First-principles data

MACE-MPA-0 (machine-learned potential) predicts that SrPdPt2O6 in Cmmm (remark: without LO-TO splitting) has a top optical phonon of 577 cm⁻¹.